Computed values

According to r²SCAN, Er2HfSeS4 in Pnma (temperature: 300) has a phonon thermal conductivity κph in the direction where it is highest, from the Boltzmann equation with r2SCAN at 300 K of 3.53 W/(m K), a Tr(κL)/3 of the isotopically pure material at 300 K (BTE, r2SCAN functional) of 3.16 W/(m K), a 4ph scattering rate Γ_4ph normalised by the total rate for heat-carrying modes at 300 K (BTE with r2SCAN force constants) of 3.3 %, a r2SCAN BTE mean free path Λ50 at 50% thermal conductivity accumulation at 300 K of 39.4 nm, a κph,a (300 K, r2SCAN BTE) of 2.37 W/(m K) and a κph(300 K) parallel to b from the Peierls–Boltzmann equation at the r²SCAN level of 3.48 W/(m K).
At the r²SCAN+rVV10 level, CdIn₂SnP₄ in I4̄, no. 82 (temperature: 300) shows a phonon thermal conductivity κph in the direction where it is highest, from the Boltzmann equation with r2SCAN at 300 K of 25.65 W/(m K), a Tr(κL)/3 of the isotopically pure material at 300 K (BTE, r2SCAN functional) of 26.25 W/(m K), a 4ph scattering rate Γ_4ph normalised by the total rate for heat-carrying modes at 300 K (BTE with r2SCAN force constants) of 20.2 %, a r2SCAN BTE mean free path Λ50 at 50% thermal conductivity accumulation at 300 K of 386.4 nm, a κph,a (300 K, r2SCAN BTE) of 25.65 W/(m K) and a κph(300 K) parallel to b from the Peierls–Boltzmann equation at the r²SCAN level of 25.65 W/(m K).
According to r²SCAN, phenakite-type Be₂GeO₄ (temperature: 300) has a phonon thermal conductivity κph in the direction where it is highest, from the Boltzmann equation with r2SCAN at 300 K of 43.06 W/(m K), a Tr(κL)/3 of the isotopically pure material at 300 K (BTE, r2SCAN functional) of 34.65 W/(m K), a 4ph scattering rate Γ_4ph normalised by the total rate for heat-carrying modes at 300 K (BTE with r2SCAN force constants) of 2.4 %, a r2SCAN BTE mean free path Λ50 at 50% thermal conductivity accumulation at 300 K of 242.0 nm, a κph,a (300 K, r2SCAN BTE) of 27.79 W/(m K) and a κph(300 K) parallel to b from the Peierls–Boltzmann equation at the r²SCAN level of 27.79 W/(m K).
According to r²SCAN+rVV10, TlLaTeSe in F-43m (temperature: 300) has a phonon thermal conductivity κph in the direction where it is highest, from the Boltzmann equation with r2SCAN at 300 K of 0.90 W/(m K), a Tr(κL)/3 of the isotopically pure material at 300 K (BTE, r2SCAN functional) of 0.91 W/(m K), a 4ph scattering rate Γ_4ph normalised by the total rate for heat-carrying modes at 300 K (BTE with r2SCAN force constants) of 10.9 %, a r2SCAN BTE mean free path Λ50 at 50% thermal conductivity accumulation at 300 K of 29.7 nm, a κph,a (300 K, r2SCAN BTE) of 0.90 W/(m K) and a κph(300 K) parallel to b from the Peierls–Boltzmann equation at the r²SCAN level of 0.90 W/(m K).
At the r²SCAN+rVV10 level, CaHgSi in F4̄3m, no. 216 (temperature: 300) (remark: without scattering by electrons) shows a phonon thermal conductivity κph in the direction where it is highest, from the Boltzmann equation with r2SCAN at 300 K of 2.10 W/(m K), a Tr(κL)/3 of the isotopically pure material at 300 K (BTE, r2SCAN functional) of 2.15 W/(m K), a κph,a (300 K, r2SCAN BTE) of 2.10 W/(m K), a κph(300 K) parallel to b from the Peierls–Boltzmann equation at the r²SCAN level of 2.10 W/(m K) and a lattice thermal conductivity along [001] at 300 K obtained by solving the BTE with r2SCAN force constants of 2.10 W/(m K).
According to r²SCAN, chalcopyrite CuBSe₂ (temperature: 300) has a phonon thermal conductivity κph in the direction where it is highest, from the Boltzmann equation with r2SCAN at 300 K of 7.99 W/(m K), a Tr(κL)/3 of the isotopically pure material at 300 K (BTE, r2SCAN functional) of 7.56 W/(m K), a 4ph scattering rate Γ_4ph normalised by the total rate for heat-carrying modes at 300 K (BTE with r2SCAN force constants) of 6.3 %, a r2SCAN BTE mean free path Λ50 at 50% thermal conductivity accumulation at 300 K of 103.7 nm, a κph,a (300 K, r2SCAN BTE) of 6.95 W/(m K) and a κph(300 K) parallel to b from the Peierls–Boltzmann equation at the r²SCAN level of 6.95 W/(m K).
According to r²SCAN, Ga₃AlN₄ in Pm, no. 6 has a phonon thermal conductivity κph in the direction where it is highest, from the Boltzmann equation with r2SCAN at 300 K of 164.85 W/(m K).
At the r²SCAN level, P₂O₅ (phosphorus pentoxide) in P321, no. 150 (temperature: 300, grain: 20) shows a phonon thermal conductivity κph in the direction where it is highest, from the Boltzmann equation with r2SCAN at 300 K of 19.38 W/(m K), a Tr(κL)/3 of the isotopically pure material at 300 K (BTE, r2SCAN functional) of 17.75 W/(m K), a 4ph scattering rate Γ_4ph normalised by the total rate for heat-carrying modes at 300 K (BTE with r2SCAN force constants) of 8.4 %, a r2SCAN BTE mean free path Λ50 at 50% thermal conductivity accumulation at 300 K of 64.7 nm, a κph,a (300 K, r2SCAN BTE) of 19.38 W/(m K) and a κph(300 K) parallel to b from the Peierls–Boltzmann equation at the r²SCAN level of 19.38 W/(m K).
At the r²SCAN level, CaPt3O6 in C2/m shows a phonon thermal conductivity κph in the direction where it is highest, from the Boltzmann equation with r2SCAN at 300 K of 27.09 W/(m K) and a r2SCAN-calculated κph/CLTE at T = 300 K of 2.84 MW/m.
At the r²SCAN level, Mg₂Nb₂O₇ in C2/c, no. 15 (temperature: 300) shows a phonon thermal conductivity κph in the direction where it is highest, from the Boltzmann equation with r2SCAN at 300 K of 7.32 W/(m K), a Tr(κL)/3 of the isotopically pure material at 300 K (BTE, r2SCAN functional) of 6.63 W/(m K), a 4ph scattering rate Γ_4ph normalised by the total rate for heat-carrying modes at 300 K (BTE with r2SCAN force constants) of 4.4 %, a r2SCAN BTE mean free path Λ50 at 50% thermal conductivity accumulation at 300 K of 28.2 nm, a κph,a (300 K, r2SCAN BTE) of 7.12 W/(m K) and a κph(300 K) parallel to b from the Peierls–Boltzmann equation at the r²SCAN level of 6.13 W/(m K).
According to r²SCAN, Si₂C (disilicon carbide) in P4₂/ncm, no. 138 (temperature: 300) has a phonon thermal conductivity κph in the direction where it is highest, from the Boltzmann equation with r2SCAN at 300 K of 180.58 W/(m K), a Tr(κL)/3 of the isotopically pure material at 300 K (BTE, r2SCAN functional) of 176.19 W/(m K), a 4ph scattering rate Γ_4ph normalised by the total rate for heat-carrying modes at 300 K (BTE with r2SCAN force constants) of 2.5 %, a r2SCAN BTE mean free path Λ50 at 50% thermal conductivity accumulation at 300 K of 758.3 nm, a κph,a (300 K, r2SCAN BTE) of 180.58 W/(m K) and a κph(300 K) parallel to b from the Peierls–Boltzmann equation at the r²SCAN level of 180.58 W/(m K).
According to r²SCAN, Zn2Sc2O5 in R3m has a phonon thermal conductivity κph in the direction where it is highest, from the Boltzmann equation with r2SCAN at 300 K of 11.79 W/(m K).
At the r²SCAN level, Mg₃Ta₆O₁₁ in P3̄m1, no. 164 (temperature: 300) shows a phonon thermal conductivity κph in the direction where it is highest, from the Boltzmann equation with r2SCAN at 300 K of 18.68 W/(m K), a Tr(κL)/3 of the isotopically pure material at 300 K (BTE, r2SCAN functional) of 17.09 W/(m K), a 4ph scattering rate Γ_4ph normalised by the total rate for heat-carrying modes at 300 K (BTE with r2SCAN force constants) of 1.6 %, a r2SCAN BTE mean free path Λ50 at 50% thermal conductivity accumulation at 300 K of 137.3 nm, a κph,a (300 K, r2SCAN BTE) of 18.68 W/(m K) and a κph(300 K) parallel to b from the Peierls–Boltzmann equation at the r²SCAN level of 18.68 W/(m K).
According to r²SCAN+rVV10, Sc₂TeS₂ in Immm, no. 71 has a phonon thermal conductivity κph in the direction where it is highest, from the Boltzmann equation with r2SCAN at 300 K of 7.85 W/(m K).
At the r²SCAN level, MgSi₂C₂ in R3̄m, no. 166 (temperature: 300) shows a phonon thermal conductivity κph in the direction where it is highest, from the Boltzmann equation with r2SCAN at 300 K of 59.31 W/(m K), a Tr(κL)/3 of the isotopically pure material at 300 K (BTE, r2SCAN functional) of 58.01 W/(m K), a 4ph scattering rate Γ_4ph normalised by the total rate for heat-carrying modes at 300 K (BTE with r2SCAN force constants) of 7.9 %, a r2SCAN BTE mean free path Λ50 at 50% thermal conductivity accumulation at 300 K of 43.8 nm, a κph,a (300 K, r2SCAN BTE) of 59.31 W/(m K) and a κph(300 K) parallel to b from the Peierls–Boltzmann equation at the r²SCAN level of 59.31 W/(m K).
At the r²SCAN level, Ag2ZnGeS4 in P-42m (temperature: 300) shows a phonon thermal conductivity κph in the direction where it is highest, from the Boltzmann equation with r2SCAN at 300 K of 1.30 W/(m K), a Tr(κL)/3 of the isotopically pure material at 300 K (BTE, r2SCAN functional) of 1.11 W/(m K), a 4ph scattering rate Γ_4ph normalised by the total rate for heat-carrying modes at 300 K (BTE with r2SCAN force constants) of 24.7 %, a r2SCAN BTE mean free path Λ50 at 50% thermal conductivity accumulation at 300 K of 4.6 nm, a κph,a (300 K, r2SCAN BTE) of 1.30 W/(m K) and a κph(300 K) parallel to b from the Peierls–Boltzmann equation at the r²SCAN level of 1.30 W/(m K).
At the r²SCAN level, delafossite CuAlO2 in R-3m (temperature: 300) shows a phonon thermal conductivity κph in the direction where it is highest, from the Boltzmann equation with r2SCAN at 300 K of 75.89 W/(m K), a Tr(κL)/3 of the isotopically pure material at 300 K (BTE, r2SCAN functional) of 63.84 W/(m K), a 4ph scattering rate Γ_4ph normalised by the total rate for heat-carrying modes at 300 K (BTE with r2SCAN force constants) of 8.9 %, a r2SCAN BTE mean free path Λ50 at 50% thermal conductivity accumulation at 300 K of 83.6 nm, a κph,a (300 K, r2SCAN BTE) of 56.45 W/(m K) and a κph(300 K) parallel to b from the Peierls–Boltzmann equation at the r²SCAN level of 56.45 W/(m K). Measurements on it find a thermal conductivity of 3.5 W/(m K) (delafossite, 298 K, bulk material).
At the r²SCAN level, Sr₂Pb in Fm3̄m, no. 225 (temperature: 300) shows a phonon thermal conductivity κph in the direction where it is highest, from the Boltzmann equation with r2SCAN at 300 K of 2.79 W/(m K), a Tr(κL)/3 of the isotopically pure material at 300 K (BTE, r2SCAN functional) of 2.80 W/(m K), a 4ph scattering rate Γ_4ph normalised by the total rate for heat-carrying modes at 300 K (BTE with r2SCAN force constants) of 11.0 %, a r2SCAN BTE mean free path Λ50 at 50% thermal conductivity accumulation at 300 K of 11.3 nm, a κph,a (300 K, r2SCAN BTE) of 2.79 W/(m K) and a κph(300 K) parallel to b from the Peierls–Boltzmann equation at the r²SCAN level of 2.79 W/(m K).
According to r²SCAN+rVV10, In₂WN₄ in Fd3̄m, no. 227 (temperature: 300, grain: 20) has a phonon thermal conductivity κph in the direction where it is highest, from the Boltzmann equation with r2SCAN at 300 K of 22.08 W/(m K), a Tr(κL)/3 of the isotopically pure material at 300 K (BTE, r2SCAN functional) of 22.22 W/(m K), a 4ph scattering rate Γ_4ph normalised by the total rate for heat-carrying modes at 300 K (BTE with r2SCAN force constants) of 6.5 %, a r2SCAN BTE mean free path Λ50 at 50% thermal conductivity accumulation at 300 K of 152.8 nm, a κph,a (300 K, r2SCAN BTE) of 22.08 W/(m K) and a κph(300 K) parallel to b from the Peierls–Boltzmann equation at the r²SCAN level of 22.08 W/(m K).
At the r²SCAN+rVV10 level, CaPb₄Se₅ in I4/mmm, no. 139 (temperature: 300) shows a phonon thermal conductivity κph in the direction where it is highest, from the Boltzmann equation with r2SCAN at 300 K of 1.77 W/(m K), a Tr(κL)/3 of the isotopically pure material at 300 K (BTE, r2SCAN functional) of 1.56 W/(m K), a 4ph scattering rate Γ_4ph normalised by the total rate for heat-carrying modes at 300 K (BTE with r2SCAN force constants) of 13.5 %, a r2SCAN BTE mean free path Λ50 at 50% thermal conductivity accumulation at 300 K of 5.7 nm, a κph,a (300 K, r2SCAN BTE) of 1.77 W/(m K) and a κph(300 K) parallel to b from the Peierls–Boltzmann equation at the r²SCAN level of 1.77 W/(m K).
According to r²SCAN, BeBON in R3m, no. 160 (temperature: 300) has a phonon thermal conductivity κph in the direction where it is highest, from the Boltzmann equation with r2SCAN at 300 K of 469.56 W/(m K), a Tr(κL)/3 of the isotopically pure material at 300 K (BTE, r2SCAN functional) of 463.39 W/(m K), a 4ph scattering rate Γ_4ph normalised by the total rate for heat-carrying modes at 300 K (BTE with r2SCAN force constants) of 3.6 %, a r2SCAN BTE mean free path Λ50 at 50% thermal conductivity accumulation at 300 K of 145.1 nm, a κph,a (300 K, r2SCAN BTE) of 469.56 W/(m K) and a κph(300 K) parallel to b from the Peierls–Boltzmann equation at the r²SCAN level of 469.56 W/(m K).
According to r²SCAN, NaAuO₂ (sodium aurate) in C2/m, no. 12 (temperature: 300) has a phonon thermal conductivity κph in the direction where it is highest, from the Boltzmann equation with r2SCAN at 300 K of 44.07 W/(m K), a Tr(κL)/3 of the isotopically pure material at 300 K (BTE, r2SCAN functional) of 17.90 W/(m K), a 4ph scattering rate Γ_4ph normalised by the total rate for heat-carrying modes at 300 K (BTE with r2SCAN force constants) of 11.8 %, a r2SCAN BTE mean free path Λ50 at 50% thermal conductivity accumulation at 300 K of 42.4 nm, a κph,a (300 K, r2SCAN BTE) of 3.74 W/(m K) and a κph(300 K) parallel to b from the Peierls–Boltzmann equation at the r²SCAN level of 44.07 W/(m K).
At the r²SCAN level, BeCdSn₂P₄ in I4̄, no. 82 shows a phonon thermal conductivity κph in the direction where it is highest, from the Boltzmann equation with r2SCAN at 300 K of 18.53 W/(m K).
At the r²SCAN level, AlSi4C4N in R3m (temperature: 300) shows a phonon thermal conductivity κph in the direction where it is highest, from the Boltzmann equation with r2SCAN at 300 K of 304.87 W/(m K), a Tr(κL)/3 of the isotopically pure material at 300 K (BTE, r2SCAN functional) of 288.11 W/(m K), a 4ph scattering rate Γ_4ph normalised by the total rate for heat-carrying modes at 300 K (BTE with r2SCAN force constants) of 1.3 %, a r2SCAN BTE mean free path Λ50 at 50% thermal conductivity accumulation at 300 K of 266.2 nm, a κph,a (300 K, r2SCAN BTE) of 304.87 W/(m K) and a κph(300 K) parallel to b from the Peierls–Boltzmann equation at the r²SCAN level of 304.87 W/(m K).